Relaxed structures from a DFT study of Si2Cl6 adsorbed on Co/Si-terminated CoSi(100) precovered with 3.4 CO per nm²

They can include metastable forms and reference structures, such as a clean host or a free molecule. Learned potentials proposed many of the starting structures, and made any amorphous part.

A slab (C4Cl6Co48O4Si50), relaxed in rev-vdW-DF2 with the first 48 atoms held:
112
Lattice="12.4992 0 0 -3.1248 9.3744 0 0 0 32.5" pbc="T T F"
Co 0 2.219 6
Co 6.25 2.219 6
Co 3.125 5.344 6
Co 9.374 5.344 6
Co 0 8.469 6
Co 6.25 8.469 6
Si 0.983 0 6.055
Si 7.232 0 6.055
Si 4.107 3.125 6.055
Si 10.357 3.125 6.055
Si 0.983 6.25 6.055
Si 7.232 6.25 6.055
Si 4.687 0.58 6.874
Si 10.937 0.58 6.874
Co 2.468 1.562 6.929
Co 8.718 1.562 6.929
Si 1.562 3.704 6.874
Si 7.812 3.704 6.874
Co -0.657 4.687 6.929
Co 5.593 4.687 6.929
Si -1.562 6.829 6.874
Si 4.687 6.829 6.874
Co 2.468 7.812 6.929
Co 8.718 7.812 6.929
Co 4.687 2.468 8.21
Co 10.937 2.468 8.21
Co 1.562 5.593 8.21
Co 7.812 5.593 8.21
Co -1.562 8.718 8.21
Co 4.687 8.718 8.21
Si 0.58 1.562 8.264
Si 6.829 1.562 8.264
Si 3.704 4.687 8.264
Si 9.954 4.687 8.264
Si 0.58 7.812 8.264
Si 6.829 7.812 8.264
Co 5.344 0 9.139
Co 11.594 0 9.139
Si 3.125 0.983 9.084
Si 9.374 0.983 9.084
Co 2.219 3.125 9.139
Co 8.469 3.125 9.139
Si 0 4.107 9.084
Si 6.25 4.107 9.084
Co -0.906 6.25 9.139
Co 5.344 6.25 9.139
Si 3.125 7.232 9.084
Si 9.374 7.232 9.084
Co 0.024 2.223 10.419
Co 6.265 2.215 10.412
Co 3.131 5.345 10.42
Co 9.4 5.347 10.43
Co 0.012 8.461 10.422
Co 6.262 8.471 10.418
Si 0.988 0.009 10.499
Si 7.235 0.005 10.488
Si 4.109 3.123 10.481
Si 10.367 3.13 10.49
Si 0.987 6.253 10.492
Si 7.241 6.254 10.481
Si 4.686 0.571 11.291
Si 10.959 0.561 11.294
Co 2.454 1.575 11.349
Co 8.716 1.569 11.34
Si 1.578 3.687 11.319
Si 7.828 3.691 11.286
Co -0.643 4.673 11.343
Co 5.58 4.689 11.327
Si -1.532 6.806 11.32
Si 4.694 6.822 11.289
Co 8.721 7.81 11.338
Co 2.459 7.822 11.35
Co 4.71 2.448 12.582
Co 10.989 2.43 12.586
Co 1.606 5.574 12.61
Co 7.849 5.56 12.584
Co -1.525 8.705 12.612
Co 4.721 8.695 12.598
Si 6.83 1.5 12.827
Si 3.696 4.64 12.811
Si 6.839 7.743 12.828
Si 0.621 1.498 12.937
Si 9.969 4.614 12.884
Si 0.589 7.747 12.863
Si 9.443 0.887 13.429
Si 0.068 4.02 13.443
Si 6.309 4.012 13.407
Si 9.461 7.114 13.421
Si 3.176 0.877 13.453
Co -0.908 6.126 13.536
Co 5.367 6.127 13.54
Si 3.191 7.144 13.459
Co 8.456 2.987 13.558
Co 8.465 9.21 13.563
Co 2.231 9.271 13.556
Co 2.214 3.013 13.746
C 5.52 0.216 15.279
C 8.403 3.125 15.311
C 5.61 6.313 15.274
C 8.423 9.05 15.315
Cl 3.6 3.542 15.566
Si 1.244 3.072 15.83
Cl -0.679 6.331 15.886
Cl -0.937 2.861 15.955
O 5.66 0.492 16.39
O 5.82 6.475 16.396
O 8.306 3.228 16.456
O 8.35 8.876 16.453
Si 0.934 5.219 16.819
Cl 2.494 6.564 16.789
Cl 1.694 1.584 17.212
Cl 0.301 5.047 18.757

A slab (C4Cl6Co48O4Si50), relaxed in rev-vdW-DF2 with the first 48 atoms held:
112
Lattice="12.4992 0 0 -3.1248 9.3744 0 0 0 32.5" pbc="T T F"
Co 0 2.219 6
Co 6.25 2.219 6
Co 3.125 5.344 6
Co 9.374 5.344 6
Co 0 8.469 6
Co 6.25 8.469 6
Si 0.983 0 6.055
Si 7.232 0 6.055
Si 4.107 3.125 6.055
Si 10.357 3.125 6.055
Si 0.983 6.25 6.055
Si 7.232 6.25 6.055
Si 4.687 0.58 6.874
Si 10.937 0.58 6.874
Co 2.468 1.562 6.929
Co 8.718 1.562 6.929
Si 1.562 3.704 6.874
Si 7.812 3.704 6.874
Co -0.657 4.687 6.929
Co 5.593 4.687 6.929
Si -1.562 6.829 6.874
Si 4.687 6.829 6.874
Co 2.468 7.812 6.929
Co 8.718 7.812 6.929
Co 4.687 2.468 8.21
Co 10.937 2.468 8.21
Co 1.562 5.593 8.21
Co 7.812 5.593 8.21
Co -1.562 8.718 8.21
Co 4.687 8.718 8.21
Si 0.58 1.562 8.264
Si 6.829 1.562 8.264
Si 3.704 4.687 8.264
Si 9.954 4.687 8.264
Si 0.58 7.812 8.264
Si 6.829 7.812 8.264
Co 5.344 0 9.139
Co 11.594 0 9.139
Si 3.125 0.983 9.084
Si 9.374 0.983 9.084
Co 2.219 3.125 9.139
Co 8.469 3.125 9.139
Si 0 4.107 9.084
Si 6.25 4.107 9.084
Co -0.906 6.25 9.139
Co 5.344 6.25 9.139
Si 3.125 7.232 9.084
Si 9.374 7.232 9.084
Co 0.023 2.224 10.43
Co 6.26 2.218 10.425
Co 3.136 5.335 10.423
Co 9.387 5.343 10.419
Co 0.019 8.466 10.426
Co 6.262 8.471 10.42
Si 0.989 0.006 10.489
Si 7.236 0.005 10.484
Si 4.115 3.124 10.492
Si 10.364 3.129 10.484
Si 0.985 6.253 10.492
Si 7.238 6.253 10.486
Si 4.705 0.562 11.319
Si 10.955 0.568 11.29
Co 2.48 1.55 11.328
Co 8.707 1.57 11.34
Si 1.589 3.685 11.313
Si 7.821 3.693 11.294
Co -0.658 4.687 11.342
Co 5.59 4.697 11.346
Si -1.546 6.813 11.293
Si 4.699 6.823 11.286
Co 2.47 7.807 11.323
Co 8.709 7.818 11.341
Co 10.971 2.433 12.588
Co 4.736 2.465 12.617
Co 1.598 5.585 12.607
Co 7.851 5.566 12.601
Co -1.537 8.681 12.593
Co 4.725 8.7 12.599
Si 3.722 4.629 12.848
Si 9.962 4.611 12.834
Si 6.845 7.746 12.833
Si 0.604 1.491 12.882
Si 6.838 1.497 12.851
Si 0.581 7.752 12.892
Si 3.192 0.895 13.419
Si 9.437 0.88 13.42
Si 0.08 3.987 13.415
Si 6.319 4.021 13.449
Si 3.188 7.137 13.401
Si 9.439 7.131 13.431
Co 2.207 3.03 13.512
Co 2.199 9.263 13.525
Co 8.493 2.994 13.567
Co -0.915 6.09 13.569
Co 5.367 6.145 13.556
Co 8.471 9.241 13.57
C 11.631 0.023 15.313
C 8.682 3.145 15.3
C -0.867 5.923 15.311
C 5.469 6.543 15.257
Cl 5.742 0.02 15.9
Cl 2.357 3.472 15.933
O 8.842 3.275 16.44
O 5.548 6.903 16.355
O 11.635 0.144 16.464
O -0.854 5.745 16.456
Cl -0.69 8.974 16.574
Cl 5.61 3.703 16.986
Si 4.155 0.488 17.19
Si 3.807 2.807 17.293
Cl 1.597 9.185 19.028
Cl 3.075 3.293 19.136

A slab (C4Cl6Co48O4Si50), relaxed in rev-vdW-DF2 with the first 48 atoms held:
112
Lattice="12.4992 0 0 -3.1248 9.3744 0 0 0 32.5" pbc="T T F"
Co 0 2.219 6
Co 6.25 2.219 6
Co 3.125 5.344 6
Co 9.374 5.344 6
Co 0 8.469 6
Co 6.25 8.469 6
Si 0.983 0 6.055
Si 7.232 0 6.055
Si 4.107 3.125 6.055
Si 10.357 3.125 6.055
Si 0.983 6.25 6.055
Si 7.232 6.25 6.055
Si 4.687 0.58 6.874
Si 10.937 0.58 6.874
Co 2.468 1.562 6.929
Co 8.718 1.562 6.929
Si 1.562 3.704 6.874
Si 7.812 3.704 6.874
Co -0.657 4.687 6.929
Co 5.593 4.687 6.929
Si -1.562 6.829 6.874
Si 4.687 6.829 6.874
Co 2.468 7.812 6.929
Co 8.718 7.812 6.929
Co 4.687 2.468 8.21
Co 10.937 2.468 8.21
Co 1.562 5.593 8.21
Co 7.812 5.593 8.21
Co -1.562 8.718 8.21
Co 4.687 8.718 8.21
Si 0.58 1.562 8.264
Si 6.829 1.562 8.264
Si 3.704 4.687 8.264
Si 9.954 4.687 8.264
Si 0.58 7.812 8.264
Si 6.829 7.812 8.264
Co 5.344 0 9.139
Co 11.594 0 9.139
Si 3.125 0.983 9.084
Si 9.374 0.983 9.084
Co 2.219 3.125 9.139
Co 8.469 3.125 9.139
Si 0 4.107 9.084
Si 6.25 4.107 9.084
Co -0.906 6.25 9.139
Co 5.344 6.25 9.139
Si 3.125 7.232 9.084
Si 9.374 7.232 9.084
Co 0.011 2.217 10.424
Co 6.263 2.219 10.418
Co 9.39 5.333 10.412
Co 3.143 5.351 10.429
Co 0.01 8.474 10.425
Co 6.263 8.471 10.427
Si 7.236 0.011 10.491
Si 4.112 3.136 10.492
Si 10.36 3.126 10.498
Si 7.238 6.243 10.478
Si 0.988 6.257 10.491
Si -2.138 9.371 10.494
Si 4.706 0.572 11.291
Si 10.947 0.561 11.299
Co 2.463 1.564 11.346
Si 1.583 3.69 11.294
Si 7.826 3.694 11.295
Co -0.663 4.694 11.337
Co 5.595 4.686 11.332
Si -1.551 6.816 11.302
Si 4.7 6.813 11.317
Co 2.456 7.819 11.35
Co 8.74 7.776 11.29
Co 8.717 1.57 11.358
Co 4.723 2.449 12.599
Co 10.983 2.462 12.617
Co 1.604 5.557 12.597
Co 7.863 5.578 12.59
Co -1.521 8.693 12.624
Co 4.715 8.715 12.593
Si 6.845 7.77 12.787
Si 0.593 1.491 12.853
Si 6.845 1.508 12.87
Si 3.728 4.625 12.906
Si 9.968 4.637 12.869
Si 0.604 7.732 12.877
Si 3.209 0.873 13.423
Si 0.073 4.011 13.42
Si 6.317 4.034 13.425
Si 3.205 7.14 13.438
Si 9.429 7.165 13.436
Co 8.444 9.286 13.415
Si 9.467 0.888 13.47
Co 5.347 6.167 13.52
Co 2.223 2.968 13.576
Co 8.474 3.015 13.564
Co -0.879 6.108 13.569
Co 2.236 9.253 13.571
C 5.505 0.053 15.307
C 2.103 2.866 15.318
C 8.604 3.145 15.307
C -0.798 6.241 15.312
Cl 5.892 6.705 15.759
O 5.62 0.202 16.45
O 1.958 2.749 16.461
O 8.701 3.259 16.455
O -0.725 6.345 16.462
Cl 2.797 5.994 16.819
Cl 5.204 3.623 16.867
Si 4.772 5.596 17.151
Si 5.467 6.361 19.248
Cl 5.066 8.361 19.339
Cl 7.476 6.027 19.404
Cl 4.46 5.362 20.718

A slab (C4Cl6Co48O4Si50), relaxed in rev-vdW-DF2 with the first 48 atoms held:
112
Lattice="12.4992 0 0 -3.1248 9.3744 0 0 0 32.5" pbc="T T F"
Co 0 2.219 6
Co 6.25 2.219 6
Co 3.125 5.344 6
Co 9.374 5.344 6
Co 0 8.469 6
Co 6.25 8.469 6
Si 0.983 0 6.055
Si 7.232 0 6.055
Si 4.107 3.125 6.055
Si 10.357 3.125 6.055
Si 0.983 6.25 6.055
Si 7.232 6.25 6.055
Si 4.687 0.58 6.874
Si 10.937 0.58 6.874
Co 2.468 1.562 6.929
Co 8.718 1.562 6.929
Si 1.562 3.704 6.874
Si 7.812 3.704 6.874
Co -0.657 4.687 6.929
Co 5.593 4.687 6.929
Si -1.562 6.829 6.874
Si 4.687 6.829 6.874
Co 2.468 7.812 6.929
Co 8.718 7.812 6.929
Co 4.687 2.468 8.21
Co 10.937 2.468 8.21
Co 1.562 5.593 8.21
Co 7.812 5.593 8.21
Co -1.562 8.718 8.21
Co 4.687 8.718 8.21
Si 0.58 1.562 8.264
Si 6.829 1.562 8.264
Si 3.704 4.687 8.264
Si 9.954 4.687 8.264
Si 0.58 7.812 8.264
Si 6.829 7.812 8.264
Co 5.344 0 9.139
Co 11.594 0 9.139
Si 3.125 0.983 9.084
Si 9.374 0.983 9.084
Co 2.219 3.125 9.139
Co 8.469 3.125 9.139
Si 0 4.107 9.084
Si 6.25 4.107 9.084
Co -0.906 6.25 9.139
Co 5.344 6.25 9.139
Si 3.125 7.232 9.084
Si 9.374 7.232 9.084
Co 0.023 2.224 10.432
Co 6.265 2.221 10.416
Co 3.141 5.34 10.437
Co 9.386 5.347 10.422
Co 0.011 8.464 10.415
Co 6.263 8.462 10.421
Si 0.988 0.004 10.49
Si 7.238 0.004 10.484
Si 4.114 3.128 10.487
Si 10.365 3.131 10.485
Si 0.985 6.252 10.49
Si 7.238 6.25 10.49
Si 4.701 0.573 11.285
Si 10.951 0.567 11.29
Co 2.48 1.548 11.327
Co 8.711 1.569 11.334
Si 1.585 3.68 11.323
Si 7.828 3.698 11.293
Co 5.601 4.681 11.336
Si -1.546 6.819 11.293
Si 4.706 6.809 11.31
Co 2.458 7.822 11.328
Co 8.709 7.82 11.344
Co -0.663 4.69 11.35
Co 10.977 2.435 12.588
Co 4.733 2.451 12.598
Co 1.583 5.581 12.603
Co 7.849 5.57 12.617
Co -1.522 8.69 12.601
Co 4.73 8.705 12.594
Si 6.848 1.52 12.845
Si 3.709 4.617 12.848
Si 9.97 4.614 12.845
Si 6.831 7.734 12.85
Si 0.6 1.499 12.865
Si 0.595 7.749 12.892
Si 3.216 0.88 13.416
Si 9.447 0.877 13.42
Si 0.079 4.005 13.446
Si 6.322 4.019 13.434
Si 3.174 7.138 13.392
Si 9.43 7.137 13.421
Co 2.214 3.003 13.524
Co 5.296 6.143 13.538
Co 2.258 9.268 13.543
Co 8.508 2.99 13.563
Co -0.919 6.117 13.571
Co 8.478 9.247 13.569
C 2.706 9.351 15.228
C 11.729 0.034 15.309
C 8.741 3.163 15.288
C -1.005 6.191 15.316
Cl 5.463 6.587 15.909
Cl 2.346 2.911 16.005
O 6.25 0.022 16.309
O 8.941 3.303 16.42
O 11.823 0.164 16.455
O -1.114 6.252 16.468
Cl 2.075 6.503 16.598
Cl 5.698 2.942 16.732
Si 3.936 5.95 17.212
Si 3.86 3.615 17.275
Cl 4.392 6.761 19.025
Cl 3.368 2.959 19.144

A slab (C4Cl6Co48O4Si50), relaxed in rev-vdW-DF2 with the first 48 atoms held:
112
Lattice="12.4992 0 0 -3.1248 9.3744 0 0 0 32.5" pbc="T T F"
Co 0 2.219 6
Co 6.25 2.219 6
Co 3.125 5.344 6
Co 9.374 5.344 6
Co 0 8.469 6
Co 6.25 8.469 6
Si 0.983 0 6.055
Si 7.232 0 6.055
Si 4.107 3.125 6.055
Si 10.357 3.125 6.055
Si 0.983 6.25 6.055
Si 7.232 6.25 6.055
Si 4.687 0.58 6.874
Si 10.937 0.58 6.874
Co 2.468 1.562 6.929
Co 8.718 1.562 6.929
Si 1.562 3.704 6.874
Si 7.812 3.704 6.874
Co -0.657 4.687 6.929
Co 5.593 4.687 6.929
Si -1.562 6.829 6.874
Si 4.687 6.829 6.874
Co 2.468 7.812 6.929
Co 8.718 7.812 6.929
Co 4.687 2.468 8.21
Co 10.937 2.468 8.21
Co 1.562 5.593 8.21
Co 7.812 5.593 8.21
Co -1.562 8.718 8.21
Co 4.687 8.718 8.21
Si 0.58 1.562 8.264
Si 6.829 1.562 8.264
Si 3.704 4.687 8.264
Si 9.954 4.687 8.264
Si 0.58 7.812 8.264
Si 6.829 7.812 8.264
Co 5.344 0 9.139
Co 11.594 0 9.139
Si 3.125 0.983 9.084
Si 9.374 0.983 9.084
Co 2.219 3.125 9.139
Co 8.469 3.125 9.139
Si 0 4.107 9.084
Si 6.25 4.107 9.084
Co -0.906 6.25 9.139
Co 5.344 6.25 9.139
Si 3.125 7.232 9.084
Si 9.374 7.232 9.084
Co 0.012 2.231 10.431
Co 6.262 2.228 10.431
Co 3.136 5.348 10.424
Co 9.389 5.347 10.422
Co 0.013 8.459 10.412
Co 6.259 8.459 10.414
Si 0.983 0.003 10.482
Si 7.231 0.001 10.488
Si 4.111 3.131 10.497
Si 10.362 3.132 10.498
Si 0.987 6.252 10.5
Si 7.235 6.252 10.498
Si 4.694 0.567 11.302
Si 10.944 0.571 11.3
Co 2.475 1.534 11.287
Co 8.729 1.527 11.296
Si 1.575 3.691 11.304
Si 7.83 3.683 11.299
Si -1.545 6.819 11.293
Si 4.704 6.816 11.297
Co 2.466 7.816 11.347
Co 8.713 7.822 11.336
Co -0.655 4.693 11.367
Co 5.595 4.687 11.358
Co 4.716 2.447 12.612
Co 10.968 2.451 12.613
Co 1.619 5.595 12.62
Co 7.871 5.587 12.609
Co -1.514 8.703 12.591
Co 4.731 8.7 12.599
Si 0.6 1.516 12.864
Si 6.851 1.498 12.88
Si 3.736 4.634 12.889
Si 9.985 4.625 12.88
Si 0.595 7.757 12.867
Si 6.847 7.768 12.871
Si 3.164 0.929 13.417
Si 9.439 0.919 13.431
Co 8.454 3.039 13.413
Co 2.201 3.05 13.416
Si 9.451 7.15 13.421
Si 0.104 4.02 13.479
Si 6.357 3.996 13.452
Si 3.22 7.152 13.456
Co -0.898 6.139 13.566
Co 5.384 6.125 13.553
Co 2.221 9.242 13.56
Co 8.498 9.247 13.559
C 5.197 0.025 15.295
C 11.757 0.023 15.303
C 5.618 6.066 15.286
C -0.912 6.236 15.319
O 5.021 0.143 16.434
O 11.865 0.134 16.447
O 5.829 6.001 16.423
O -0.953 6.323 16.47
Cl 5.16 9.243 16.538
Cl 2.509 6.147 16.57
Si 3.065 6.824 18.442
Si 4.661 8.593 18.429
Cl 1.374 7.464 19.394
Cl 6.366 7.961 19.361
Cl 7 0.805 19.455
Cl 3.859 5.236 19.458

A slab (C4Cl6Co48O4Si50), relaxed in rev-vdW-DF2 with the first 48 atoms held:
112
Lattice="12.4992 0 0 -3.1248 9.3744 0 0 0 30" pbc="T T F"
Co 0 2.219 6
Co 6.25 2.219 6
Co 3.125 5.344 6
Co 9.374 5.344 6
Co 0 8.469 6
Co 6.25 8.469 6
Si 0.983 0 6.055
Si 7.232 0 6.055
Si 4.107 3.125 6.055
Si 10.357 3.125 6.055
Si 0.983 6.25 6.055
Si 7.232 6.25 6.055
Si 4.687 0.58 6.874
Si 10.937 0.58 6.874
Co 2.468 1.562 6.929
Co 8.718 1.562 6.929
Si 1.562 3.704 6.874
Si 7.812 3.704 6.874
Co -0.657 4.687 6.929
Co 5.593 4.687 6.929
Si -1.562 6.829 6.874
Si 4.687 6.829 6.874
Co 2.468 7.812 6.929
Co 8.718 7.812 6.929
Co 4.687 2.468 8.21
Co 10.937 2.468 8.21
Co 1.562 5.593 8.21
Co 7.812 5.593 8.21
Co -1.562 8.718 8.21
Co 4.687 8.718 8.21
Si 0.58 1.562 8.264
Si 6.829 1.562 8.264
Si 3.704 4.687 8.264
Si 9.954 4.687 8.264
Si 0.58 7.812 8.264
Si 6.829 7.812 8.264
Co 5.344 0 9.139
Co 11.594 0 9.139
Si 3.125 0.983 9.084
Si 9.374 0.983 9.084
Co 2.219 3.125 9.139
Co 8.469 3.125 9.139
Si 0 4.107 9.084
Si 6.25 4.107 9.084
Co -0.906 6.25 9.139
Co 5.344 6.25 9.139
Si 3.125 7.232 9.084
Si 9.374 7.232 9.084
Co 0.012 2.231 10.432
Co 6.261 2.231 10.432
Co 3.137 5.348 10.423
Co 9.387 5.347 10.422
Co 0.012 8.46 10.413
Co 6.26 8.46 10.413
Si 0.983 0.005 10.483
Si 7.232 0.005 10.484
Si 4.111 3.132 10.5
Si 10.361 3.132 10.499
Si 0.987 6.252 10.499
Si 7.236 6.252 10.498
Si 4.694 0.569 11.304
Si 10.943 0.571 11.301
Co 2.479 1.531 11.294
Co 8.728 1.531 11.294
Si 1.577 3.687 11.304
Si 7.826 3.687 11.305
Si -1.545 6.82 11.292
Si 4.703 6.82 11.293
Co 2.464 7.82 11.34
Co 8.714 7.821 11.336
Co -0.657 4.692 11.366
Co 5.592 4.692 11.367
Co 4.718 2.448 12.615
Co 10.967 2.448 12.614
Co 1.619 5.59 12.616
Co 7.869 5.59 12.614
Co -1.513 8.704 12.591
Co 4.735 8.705 12.591
Si 0.601 1.51 12.869
Si 6.85 1.51 12.87
Si 3.739 4.628 12.892
Si 9.986 4.627 12.885
Si 0.599 7.766 12.866
Si 6.848 7.769 12.858
Si 3.183 0.92 13.435
Si 9.431 0.922 13.434
Co 2.203 3.044 13.416
Co 8.451 3.046 13.418
Si 3.212 7.147 13.432
Si 9.458 7.149 13.426
Si 0.103 4.016 13.476
Si 6.351 4.018 13.477
Co -0.886 6.144 13.558
Co 5.368 6.149 13.558
Co 2.245 9.24 13.565
Co 8.494 9.242 13.559
C 5.455 0.002 15.312
C 11.706 0.012 15.305
C -0.799 6.286 15.305
C 5.516 6.323 15.298
O 5.644 6.485 16.434
O 5.518 0.103 16.46
O 11.769 0.119 16.453
O -0.735 6.419 16.45
Cl 2.425 5.605 17.831
Cl 5.129 5.115 19.742
Si 3.099 5.369 19.759
Cl 3.359 8.916 20.086
Cl 2.208 3.72 20.584
Si 2.543 7.275 20.997
Cl 0.506 7.467 21.06
Cl 3.279 7.097 22.898

A slab (C4Co48O4Si48), relaxed in rev-vdW-DF2 with the first 48 atoms held:
104
Lattice="12.4992 0 0 -3.1248 9.3744 0 0 0 32.5" pbc="T T F"
Co 0 2.219 6
Co 6.25 2.219 6
Co 3.125 5.344 6
Co 9.374 5.344 6
Co 0 8.469 6
Co 6.25 8.469 6
Si 0.983 0 6.055
Si 7.232 0 6.055
Si 4.107 3.125 6.055
Si 10.357 3.125 6.055
Si 0.983 6.25 6.055
Si 7.232 6.25 6.055
Si 4.687 0.58 6.874
Si 10.937 0.58 6.874
Co 2.468 1.562 6.929
Co 8.718 1.562 6.929
Si 1.562 3.704 6.874
Si 7.812 3.704 6.874
Co -0.657 4.687 6.929
Co 5.593 4.687 6.929
Si -1.562 6.829 6.874
Si 4.687 6.829 6.874
Co 2.468 7.812 6.929
Co 8.718 7.812 6.929
Co 4.687 2.468 8.21
Co 10.937 2.468 8.21
Co 1.562 5.593 8.21
Co 7.812 5.593 8.21
Co -1.562 8.718 8.21
Co 4.687 8.718 8.21
Si 0.58 1.562 8.264
Si 6.829 1.562 8.264
Si 3.704 4.687 8.264
Si 9.954 4.687 8.264
Si 0.58 7.812 8.264
Si 6.829 7.812 8.264
Co 5.344 0 9.139
Co 11.594 0 9.139
Si 3.125 0.983 9.084
Si 9.374 0.983 9.084
Co 2.219 3.125 9.139
Co 8.469 3.125 9.139
Si 0 4.107 9.084
Si 6.25 4.107 9.084
Co -0.906 6.25 9.139
Co 5.344 6.25 9.139
Si 3.125 7.232 9.084
Si 9.374 7.232 9.084
Co 0.015 2.211 10.42
Co 6.257 2.226 10.423
Co 3.132 5.349 10.427
Co 9.392 5.353 10.425
Co 0.01 8.457 10.419
Co 6.264 8.473 10.419
Si 7.235 0.009 10.488
Si 4.108 3.127 10.496
Si 10.361 3.131 10.484
Si 0.984 6.247 10.505
Si 7.24 6.261 10.491
Si -2.141 9.37 10.495
Si 4.694 0.569 11.303
Si 10.953 0.567 11.293
Co 2.484 1.533 11.299
Co 8.704 1.571 11.338
Si 1.566 3.687 11.305
Si 7.828 3.696 11.293
Co -0.635 4.652 11.31
Co 5.581 4.694 11.348
Si -1.547 6.811 11.304
Si 4.705 6.82 11.293
Co 2.465 7.818 11.346
Co 8.72 7.814 11.359
Co 10.967 2.447 12.582
Co 4.73 2.451 12.621
Co 1.613 5.597 12.633
Co 7.848 5.568 12.591
Co -1.51 8.724 12.615
Co 4.737 8.695 12.595
Si 0.591 1.529 12.863
Si 6.85 1.493 12.862
Si 3.73 4.628 12.877
Si 9.981 4.633 12.863
Si 6.855 7.741 12.865
Si 0.6 7.774 12.88
Si 3.185 0.933 13.441
Si 9.448 0.891 13.422
Co 2.195 3.05 13.417
Si 6.331 4.01 13.43
Co -0.926 6.176 13.408
Si 3.215 7.142 13.434
Si 0.082 4.041 13.468
Si 9.476 7.143 13.47
Co 8.489 2.998 13.56
Co 5.374 6.119 13.569
Co 2.256 9.239 13.565
Co 8.474 9.263 13.552
C 11.707 0.01 15.301
C 8.619 3.157 15.303
C 5.455 6.245 15.316
C 2.316 9.373 15.312
O 11.774 0.108 16.45
O 8.71 3.279 16.448
O 5.493 0.108 16.461
O 5.518 6.349 16.465
